DFT results

[r2SCAN+rVV10] monoclinic Tl2Ge2Se5 (space group C2/c): mean mass of the heavier carrier = 1.34 mₑ